Simulation summary

LaY2Sn (P4/mmm) by r2SCAN => density of electronic states at εF 0.92 per eV per atom